Compound, Symmetry, Method, Remark, Result
YSc₂Al₂GaN₆, C2, DFT-PBE, -, hole effective mass (harmonic mean over directions) 0.441 mₑ; energy relative to the composition-weighted average of YSc₄GaN₆ and YAl₄GaN₆ in their C2 forms 55.08 meV per atom
cubic perovskite potassium magnesium fluoride, -, r2SCAN+D3(BJ), doubtful, hole effective mass (harmonic mean over directions) 2.495 mₑ
Zn5S4Te, I-4m2, DFT (LDA), -, hole effective mass (harmonic mean over directions) 0.458 mₑ
Be₂Zn₄S₃Se₃, Cm, DFT-PBEsol, doubtful, hole effective mass (harmonic mean over directions) 0.388 mₑ